We ran r2SCAN and r2SCAN+rVV10 on Li(NH$_{3}$)B$_{3}$H$_{8}$ (space group Cc, monoclinic) and found that its ε$_{∞}$ is 2.37, its refractive index n is 1.54, its refractive index anisotropy (Δn) is 0.018, its optical reflectivity at photon energies below E$_{g}$ is 0.045, its electronic polarizability is 10.1 Å³ per formula unit and its highest LO frequency of the IR-active modes is 3555 cm-1.
When β-Zn2V2O7 (space group C2/m) is calculated with HSE06 hybrid DFT, the ε$_{∞}$ is 4.35, the refractive index n is 2.09, the refractive index anisotropy (Δn) is 0.065, the optical reflectivity at photon energies below E$_{g}$ is 0.124 and the electronic polarizability is 16.8 Å³ per formula unit.
We ran r2SCAN+U and HSE06 on In2CrVO6 (space group R3) and found that its ε$_{∞}$ is 4.71, its ε$_{ionic}$ is 9.65, its refractive index n is 2.17, its refractive index anisotropy (Δn) is 0.069, its optical reflectivity at photon energies below E$_{g}$ is 0.136 and its electronic polarizability is 14.8 Å³ per formula unit.
When Ag$_{2}$CdSiTe$_{3}$Se (space group Cm, monoclinic) is calculated with r2SCAN and r2SCAN+rVV10, the ε$_{∞}$ is 8.81, the ε$_{ionic}$ is 2.63, the refractive index n is 2.97, the refractive index anisotropy (Δn) is 0.111, the optical reflectivity at photon energies below E$_{g}$ is 0.246 and the electronic polarizability is 40.6 Å³ per formula unit.
We ran r2SCAN and r2SCAN+rVV10 on Li$_{2}$TeO$_{3}$ (lithium tellurite) (space group C2/c, monoclinic) and found that its ε$_{∞}$ is 3.16, its ε$_{ionic}$ is 2.75, its refractive index n is 1.78, its refractive index anisotropy (Δn) is 0.122, its optical reflectivity at photon energies below E$_{g}$ is 0.078 and its electronic polarizability is 7.88 Å³ per formula unit.
We ran HSE06 hybrid DFT on magnesium titanium oxide (Mg$_{2}$Ti$_{3}$O$_{8}$) (space group C2/m, monoclinic) and found that its ε$_{∞}$ is 4.22, its refractive index n is 2.05, its refractive index anisotropy (Δn) is 0.328, its optical reflectivity at photon energies below E$_{g}$ is 0.119 and its electronic polarizability is 17.4 Å³ per formula unit.
When magnesium aluminum oxide (MgAl$_{6}$O$_{10}$) (space group Cm, monoclinic) is calculated with HSE06 hybrid DFT, the ε$_{∞}$ is 2.92, the refractive index n is 1.71, the refractive index anisotropy (Δn) is 0.005, the optical reflectivity at photon energies below E$_{g}$ is 0.069 and the electronic polarizability is 14.8 Å³ per formula unit. Experimentally, MgAl6O10 (spinel, Fd-3m) has a refractive index of 1.7266 (at 589 nm, synthetic).
We ran HSE06 hybrid DFT on Er$_{3}$CuSiS$_{7}$ (space group P6$_{3}$, hexagonal) and found that its ε$_{∞}$ is 6.53, its refractive index n is 2.55, its refractive index anisotropy (Δn) is 0.044, its optical reflectivity at photon energies below E$_{g}$ is 0.191 and its electronic polarizability is 36.4 Å³ per formula unit.
We ran r2SCAN and r2SCAN+rVV10 on cesium gold telluride (CsAuTe) (space group Pmma, orthorhombic) and found that its ε$_{∞}$ is 5.55, its ε$_{ionic}$ is 2.69, its refractive index n is 2.36, its refractive index anisotropy (Δn) is 0.745, its optical reflectivity at photon energies below E$_{g}$ is 0.163 and its electronic polarizability is 16.8 Å³ per formula unit.
When ErCuS2 (space group Pnma) is calculated with HSE06 hybrid DFT, the ε$_{∞}$ is 6.35, the refractive index n is 2.52, the refractive index anisotropy (Δn) is 0.130, the optical reflectivity at photon energies below E$_{g}$ is 0.186 and the electronic polarizability is 12.3 Å³ per formula unit.
We ran r2SCAN meta-GGA on KPO$_{2}$NH (space group R$\bar{3}$, rhombohedral) and found that its ε$_{∞}$ is 2.46, its ε$_{ionic}$ is 3.24, its refractive index n is 1.57, its refractive index anisotropy (Δn) is 0.019, its optical reflectivity at photon energies below E$_{g}$ is 0.049 and its electronic polarizability is 6.11 Å³ per formula unit.
When orthorhombic cesium lead bromide (space group Pnma, orthorhombic) is calculated with HSE06 hybrid DFT, the ε$_{∞}$ is 3.70, the refractive index n is 1.92, the refractive index anisotropy (Δn) is 0.112, the optical reflectivity at photon energies below E$_{g}$ is 0.100 and the electronic polarizability is 20.8 Å³ per formula unit.